Computed values

Q: What does r2SCAN+rVV10 give for the Ni₂Ge(100)/monoclinic BiVO₄(010) interface (remark: this method failed a lab check: work of separation)?
A: The W_sep is 1.10 J/m^2.

Q: What does r2SCAN+rVV10 give for Al(111) bonded to C54-structured TiSi₂(010)?
A: The W_sep is 2.32 J/m^2, the Wad (capped at 2γ_metal) is 2.06 J/m^2, the contact angle θ is 0 deg and the equilibrium interfacial distance d0 is 1.60 Å.

Task: estimate the r2SCAN+rVV10 with HSE06 band edges result for P63/mmc Be(0001) on Fm-3m MgS(100) (remark: this method failed a lab check: a barrier's change between two metals on one substrate).
Answer: ΦBn 2.27 eV and ΦBp 1.57 eV

Task: estimate the r2SCAN with HSE06 band edges result for a TaB/H-terminated diamond(001) Schottky junction (remark: this method failed its lab check).
Answer: ΦBn 4.90 eV and ΦBp 0.40 eV

Task: estimate the r2SCAN+rVV10 result for the BaCu₂O₂(112)/Tb₂O₂Te(101) interface.
Answer: W_sep 1.13 J/m^2, shortest film–substrate distance 1.95 Å and potential step due to the interface dipole 1.46 eV

Q: What does r2SCAN meta-GGA give for Rh2Si on Ga2AsP(001)?
A: The γ_int is 0.97 J/m^2.

Task: estimate the r2SCAN+rVV10 with HSE06 band edges result for NiAl(110) bonded to BP(110).
Answer: ΦBn 1.19 eV

Q: What does r2SCAN+rVV10 give for Sc(0001) on NbB(010) (CrB structure)?
A: The W_sep is 3.92 J/m^2, the Wad (capped at 2γ_metal) is 3.00 J/m^2, the contact angle θ is 0 deg and the equilibrium interfacial distance d0 is 2.05 Å.

Q: What does r2SCAN+rVV10 with HSE06 band edges give for the Sb₂Se₃(100)/LaScO₃(001) interface?
A: The valence-band edge of Sb₂Se₃ above that of LaScO₃ is 1.64 eV and the conduction-band edge of Sb₂Se₃ above that of LaScO₃ is -2.85 eV.

Task: estimate the r2SCAN+rVV10 with HSE06 band edges result for GaAs(111)B with a ZrPtGe(001) overlayer (remark: this method failed a lab check: a barrier's change between two metals on one substrate).
Answer: ΦBn 0.87 eV and ΦBp 0.44 eV

Task: estimate the r2SCAN with HSE06 band edges result for a Eu/diamond(001) Schottky junction (remark: this method failed its lab check).
Answer: ΦBn 4.21 eV and ΦBp 1.08 eV

Q: What does r2SCAN with hybrid band edges give for a-Pr₀.₇La₀.₃O₀.₉₁N₀.₃₉/GaN (remark: a learned potential made the glass; 4f levels left out)?
A: The valence-edge offset (barrier for holes from GaN into Pr₀.₇La₀.₃O₀.₉₁N₀.₃₉) is -0.694 eV.

Task: estimate the r2SCAN+rVV10 result for the MoB₂(011̄2)/Bi₂Se₃(0001) interface (remark: this method failed a lab check: work of separation).
Answer: W_sep 1.25 J/m^2

Q: What does r2SCAN+rVV10 give for the Mo₂N(100)/cubic ZnS(110) interface?
A: The shortest film–substrate distance is 2.35 Å and the potential step due to the interface dipole is -0.53 eV.

Q: What does r2SCAN+rVV10 give for the La₂SiO₅(100)/PbTi₃O₇(101) interface?
A: The W_sep is 0.86 J/m^2, the shortest film–substrate distance is 1.86 Å and the potential step due to the interface dipole is -0.86 eV.

Task: estimate the r2SCAN+rVV10 with HSE06 band edges result for I4/mmm Ba2ZrO4(001) on F-43m TiCoSb(100).
Answer: valence-band edge of Ba₂ZrO₄ above that of TiCoSb -2.05 eV and conduction-band edge of Ba₂ZrO₄ above that of TiCoSb 1.16 eV